Computed values

[TASK] near-interface O vacancy with incorporated NH in model 2 of the a-SiO₂/a-InGaZnO₄ stack, 0.5 Å into the amorphous InGaZnO4 from interface 1 (remark: one site in one model; the glass itself may hold the carrier; the passivant doesn't stay bonded at the defect; includes a wider rearrangement of the stack; an unsure charge correction; the same calculation in HSE06 missed its lab check): transition level above valence band of amorphous InGaZnO4 (+6/+5) = 0.10 eV, transition level above valence band of amorphous InGaZnO4 (+5/0) = 0.21 eV